Simulation summary

| formula | system | functional | remark | result |
|---|---|---|---|---|
| W_Ni substitutional defect at the Σ5 (210)[001] symmetric tilt GB in NiSi2 (fluorite) | solute swapped for a Ni atom 1.6 Å from the plane of the boundary, one per 1.30 nm² of boundary area | DFT-r2SCAN | not checked against measurements | solute segregation energy, referenced to a substitutional site in bulk NiSi2 (negative values favour segregation) 0.12 eV |
| Cl on the Ni site at the CSL interface between Si-terminated NiSi2(111) and Ta-terminated TaN(0001) in the WC structure | A = 0.88 nm² per solute, coincidence lattice of 7:12 surface meshes, azimuthal rotation 10.9°, TaN strained by -1% and -1% | DFT-PBEsol | not checked against measurements; an idealized interface, with no sites tried inside the TaN; the solute relaxes over 1 Å off that site | min E_seg vs. substitutional solute in bulk NiSi2 (E_seg < 0: segregation favored) -2.47 eV |